Simulation summary

When the complex formed by H in an interstitial position and a C dopant on a N site in AlN (aluminum nitride) (charge -1, spin 1/2, about Cs symmetry, nucleus: Al with 3 N at 1.90 to 1.92 Å and 1 C at 1.92 Å, 3.64 Å from the atom with the most spin) is calculated with r2SCAN on HSE06 geometries (remark: this charge is never the stable one; the isotropic part lacks core polarization), the isotropic ²⁷Al hyperfine coupling a is 174 MHz and the axial ²⁷Al hyperfine coupling b (A∥ = a + 2b) is 12.1 MHz.
When H in an interstitial position in corundum (aluminium oxide) (charge 0, spin 1/2, about S6 symmetry, nucleus: Al with 6 O at 1.85 to 1.97 Å, 3.66 Å from the atom with the most spin, mean of 6 alike) is calculated with r2SCAN on HSE06 geometries (remark: this charge is never the stable one; the isotropic part lacks core polarization), the isotropic ²⁷Al hyperfine coupling a is 5.31 MHz and the axial ²⁷Al hyperfine coupling b (A∥ = a + 2b) is 0.68 MHz.
When the complex formed by a N dopant on an O site and an Al dopant on a Si site in alpha-quartz silicon dioxide (space group P3_221, no. 154) (charge +1, spin 1/2, about C1 symmetry, nucleus: Al with 3 O at 1.66 to 1.95 Å and 1 N at 1.92 Å, part of the defect, 1.92 Å from the atom with the most spin) is calculated with DD-PBE0 on HSE06 geometries (remark: the isotropic part lacks core polarization), the isotropic ²⁷Al hyperfine coupling a is -29.7 MHz and the axial ²⁷Al hyperfine coupling b (A∥ = a + 2b) is 1.33 MHz.
When the complex formed by substitutional Zn and substitutional Al in Si (silicon) (charge 0, spin 1/2, about Cs symmetry, nucleus: Al with 3 Si at 2.40 to 2.41 Å and 1 Zn at 2.88 Å, part of the defect, 4.02 Å from the atom with the most spin) is calculated with DD-PBE0 on HSE06 geometries (remark: the cell is far too small for this state; the isotropic part lacks core polarization), the isotropic ²⁷Al hyperfine coupling a is -4.96 MHz and the axial ²⁷Al hyperfine coupling b (A∥ = a + 2b) is 2.41 MHz.